First-principles data

WMoS$_4$ (Cm) by PBE+D3(BJ) -> cell volume per atom 17.3 Å3/atom
ReSeTe, free-standing 2D crystal by GGA-PBEsol -> average nearest-neighbor distance 2.545 Å, separation of the outermost nuclei along the surface normal 3.495 Å, lattice parameter a 3.613 Å, length of lattice vector b 5.931 Å, Re-site bond length averaged over the 6 nearest neighbours 2.589 Å
ScInAl$_2$N$_4$ (P$\bar{4}$2m) by PET-OMAD-S+D3(BJ) (machine-learned potential) -> cell volume per atom 12.3 Å3/atom
orthorhombic La$_2$Ti$_2$O$_7$ (Cmc2$_1$), -1.2% uniaxial strain along [010] by WC -> average electron effective mass 1.38 m0
Zr2SeTe3 (P3m1) by PBE+D3(BJ) -> cell volume per atom 28.1 Å3/atom
Zn$_3$HgSeTe$_3$ (R3m) by PET-OMat-S (machine-learned potential) -> bulk modulus B 41 GPa
FeIn$_2$S$_4$ (Fd$\bar{3}$m), +3.6% uniaxial strain along [001] by PET-OMat-S (machine-learned potential) -> ΔE vs. the undeformed cell 5.112 meV atom⁻¹, uniaxial stress (+ tensile, − compressive) 2.144 GPa
Fe$_6$Co$_5$Ni (Cmmm), +1% biaxial strain in the (001) plane by GGA-PBEsol -> computed electronic band gap 0.00 eV
In2PAs (P-4m2), +2% biaxial strain in the (001) plane, other dimensions held by PET-OMAD-S (machine-learned potential) -> ΔE vs. the undeformed cell 8.151 meV atom⁻¹, average in-plane stress (σ$_{xx}$ + σ$_{yy}$)/2 (tensile > 0) 2.354 GPa
V6FeNi (Pm-3) by GGA-PBE -> electronic density of states near the Fermi level (within about 0.2 eV) 0.884 states/eV per atom
Cd$_5$MgS$_6$ (Cm) by GGA-PBE -> average electron effective mass 0.15 m0
InSn (P63/mmc) by PBE+D3(BJ) -> electronic density of states near the Fermi level (within about 0.2 eV) 0.511 states/eV per atom, average v$_F$ 10.27 10⁵ m/s, Hill-averaged shear modulus G$_H$ 7.98 GPa, VRH Young's modulus 22.55 GPa, stiffness matrix element C11 48.05 GPa, stiffness matrix element C12 40.46 GPa